{"formula": "KTiCl3", "sg": "C2/c", "xc": "r2SCAN+U+rVV10", "computed bandgap energy [eV]": 2.18}
{"formula": "cubic CdZnCl₄", "sg": "Fd-3m, no. 227", "xc": "r2SCAN+rVV10", "magnetic moment [μB/atom]": 0.00}